Computed values

With PBEsol at r2SCAN's lattice, we obtain for a native fluorine interstitial neighboring calcium-site sodium in alpha-calcium fluoride (charge 0, Cs symmetry) (remark: the structure may be metastable in r2SCAN; the structure changed as it relaxed) a length of the defect's shortest fluorine–fluorine bond in a supercell of 72 sites with one k-point of 1.712 angstrom and a Na–F separation averaged over 3 neighbours of the defect's sodium atom (72-site supercell, single-k-point sampling) of 2.215 angstrom.